Nb3Ni2 in I4/mmm, (110) surface, 4.5 Å film; PBEsol; electron work function: 4.53 eV
AlGaInSb3 in Cm, No. 8, point defect Se_{Sb} (next to 1 Al, 1 Ga and 2 In), 1 in every 18 substituted; r2SCAN; calculated largest energy gap near the Fermi level: 0.493 eV; calculated E_gap (HOMO-LUMO): 0.000 eV
cubic perovskite O3SiSr, point defect Ti_{Sr}, 1 in every 8 substituted; PBEsol; net spin magnetisation per cell: 1.926 μB; largest atomic spin magnetic moment: 1.358 μB
zinc blende BeS; HSE06; calculated largest energy gap near the Fermi level: 4.096 eV; calculated E_gap (HOMO-LUMO): 4.096 eV; vs experimental value: band gap 5.5 eV
wurtzite-derived BeN2Si, point defect Ti_{Si}, 1 in every 8 substituted; HSE06; calculated largest energy gap near the Fermi level: 5.205 eV; calculated E_gap (HOMO-LUMO): 5.205 eV
Se3Y2 in R-3c, No. 167; LDA (remark: doubtful: it includes the strain energy of another functional's geometry); E_f: -1.86 eV/atom
Mg3Zr2 in R-3m, No. 166; r²SCAN+SOC (remark: doubtful: it includes the strain energy of another functional's geometry); E_f: 0.03 eV/atom
Au5PdV2 in I4/mmm, No. 139; PBEsol; mean density of states in a window of roughly ±0.4 eV centred on EF: 1.051 states/eV per atom; spin polarization near EF: 68.65 %; Γ-point frequency of the computational cell's topmost phonon branch: 202.8 cm^-1; largest atomic spin magnetic moment: 2.523 μB
GaIn2P3 in Pmn2_1, No. 31, point defect Ga_{P}× (next to 4 In), 24-atom simulation cell, with respect to the elemental phases; LDA (remark: doubtful: it includes the strain energy of another functional's geometry); formation energy E_f: 1.90 eV
Co2Ni3Pd2(11-20) slab in R3m, No. 160, thickness t = 5.1 Å; r2SCAN; net magnetization: 1.01 Bohr magnetons per atom
CNbSnV in P-6m2, No. 187; r2SCAN; calculated energy gap: 0.00 eV
F6Mg2Pb(11-20) slab in P-31m, No. 162, thickness t = 10.6 Å; HSEsol; calculated minimum vertical band gap: 6.669 eV
Co3Pd in I4/mmm, Cu substituting for Co (site 2 of 2), 16.7% Cu; vdW-DF2; mean density of states in a window of roughly ±0.4 eV centred on EF: 1.050 states/eV per atom; spin polarization near EF: -73.00 %; net spin magnetisation per cell: 9.332 μB; largest atomic spin magnetic moment: 1.804 μB
L12 Pd3Ti, point defect Sn_{Ti}, 1 in every 8 substituted; PET-OMAD-S (machine-learned potential); substitution energy E_sub: 0.60 eV
Zr2TiSn2Se10 in P3m1, neutral Ti-on-Zr antisite (site 2 of 2), 45-atom cell; r²SCAN+D3(BJ); mean radial displacement of the defect's first coordination shell (positive outward): -0.095 Å; largest atomic shift in the host crystal: 0.100 Å
Au4Cu2Sr3(110) slab in C2/m, No. 12, thickness t = 8.3 Å; PBEsol; E_surf: 0.84 J m-2